At the HSE06 level, Ni_Mo–V_S complex in free-standing monolayer 2H-MoS₂ (remark: such sites, shapes and spins missed their lab check) shows a net spin moment (charge -1) of 1 μB, a distance from the Ni atom to its nearest neighbour, S (charge -1) of 2.20 Å, a Bader charge of the Ni atom (charge -1) of 0.56 e, a net spin moment (charge -2) of 2 μB, a distance from the Ni atom to its nearest neighbour, S (charge -2) of 2.31 Å and a Bader charge of the Ni atom (charge -2) of 0.69 e.
According to HSE06, interstitial O near the interface of orthorhombic Hf0.5Zr0.5O2(100) on amorphous SiO2 (0.4 Å into the orthorhombic Hf0.5Zr0.5O2 from interface 2, bonded to 1 Hf + 1 Si + 1 Zr at charge +2, bonded to 1 Hf + 1 Si + 1 Zr at charge -2) (remark: one site in one model; the defect moves or rebonds away from this site) has a net spin moment (charge state +1) of 1 μB, a length of the O atom's shortest bond, to Si (charge state +1) of 1.632 Å, an intrinsic atomic orbital (IAO) charge of the O atom (charge state +1) of -0.86 e and a largest Hirshfeld spin of one atom, on O (charge state +1) of 0.59 μB.
At the HSE06 level, a C vacancy near the SiO₂/4H-SiC(11̄00) interface (5.6 Å into the 4H-SiC from interface 2, at a site bonded to 4 Si) (remark: one site in one model) shows a net spin moment (charge state 0) of 0.00 μB and a shortest distance across the vacancy, Si-Si (charge state 0) of 2.70 Å.
According to HSE06, a silicon vacancy (V_Si) in the vicinity of the Si(001)-Si₂N₂O interface (2.1 Å into the Si from interface 2, at a site bonded to 4 Si) (remark: one site in one model) has a net spin moment (charge state +2) of 0.00 μB and a shortest distance across the vacancy, Si-Si (charge state +2) of 2.57 Å.
At the HSE06 level, a regular Si atom (as a self-trapping site) near the interface of SiO2 on Si3N4 (5.4 Å into the amorphous Si3N4 from interface 1, at a site bonded to 4 N) (remark: one site in one model; the carrier is trapped on other atoms nearby) shows a net spin moment (charge state -1) of 1 μB and a largest Hirshfeld spin of one atom, on Si (charge state -1) of 0.51 μB.
At the RPBE-D3(0) on r²SCAN+rVV10 geometries level, one Cl atom on a free-standing trigonal prismatic (1H) WSe₂ monolayer with one top-plane Se atom removed (at the transition state for passing through) (remark: bonds of the sheet break open) shows a net spin moment of 1 μB.
According to HSE06, V_O defect in the interface region of a-HfO₂ on a-Al₂O₃ (4.1 Å into the amorphous Al2O3 from interface 1, at a site bonded to 3 Al) (remark: one site in one model) has a net spin moment (charge state +2) of 0.00 μB and a shortest distance across the vacancy, Al-Al (charge state +2) of 3.35 Å.
According to HSE06, N_Si + H near the SiO₂/Si(001) interface (model 2) (0.8 Å into the amorphous SiO2 from interface 1) (remark: one site in one model; its rebonding leaves an atom further out short of a bond; its depth differs with its charge) has a net spin moment (charge state +2) of 0.00 μB.
According to HSE06, the N-decorated V_O near the interface between HfO₂ and GaN(0001) (0.8 Å into the amorphous HfO2 from interface 1, the Ga face, (0001), of GaN against HfO2) (remark: one site in one model) has a net spin moment (charge state +1) of 0.00 μB, a length of the N atom's shortest bond, to O (charge state +1) of 1.459 Å and an intrinsic atomic orbital (IAO) charge of the N atom (charge state +1) of -0.52 e.
According to HSE06, W_Ga with added H near the a-SiO₂/a-InGaZnO₄ interface (0.3 Å into the amorphous InGaZnO4 from interface 1) (remark: one site in one model; the passivant doesn't stay bonded at the defect; its depth differs with its charge) has a net spin moment (charge state +2) of 2 μB and a largest Hirshfeld spin of one atom, on W (charge state +2) of 1.55 μB.
According to HSE06, V_O defect in the interface region of a-HfO₂ on a-In₂O₃ (4.1 Å into the amorphous HfO2 from interface 1, at a site bonded to 4 Hf) (remark: one site in one model) has a net spin moment (charge state 0) of 0.00 μB and a shortest distance across the vacancy, Hf-Hf (charge state 0) of 3.19 Å.
At the HSE06 level, an interfacial N dangling bond backed by three Ga, with F added, in Si₃N₄ on the polar faces of GaN (1.1 Å into the GaN from interface 2, the N face, (000-1), of GaN against Si3N4) (remark: one site in one model; the passivant doesn't stay bonded at the defect; the defect moves or rebonds away from this site) shows a net spin moment (charge state -2) of 0.00 μB, a length of the F atom's shortest bond, to Si (charge state -2) of 1.663 Å and an intrinsic atomic orbital (IAO) charge of the F atom (charge state -2) of -0.52 e.